First-principles data

[r²SCAN+rVV10] Pt2SeS (space group P-4m2): elastic shear modulus = 28 GPa, Young's modulus of elasticity = 78 GPa
[r2SCAN] Ti5VC3(10-1) slab (space group C2/m): E_surf = 2.7 J/m²